DFT results

DFT-PBE gives the (11-20) surface of Na2PdC2 [P-3m1] (6.7 Å film) an electron affinity χ of 3.4 eV.
optB86b-vdW gives the (100) face of ThCr2Si2-type LaPd2As2 (8.7-Å-thick slab) (remark: doubtful: it includes the strain energy of another functional's geometry) a γ_surf of 1.3 J/m2.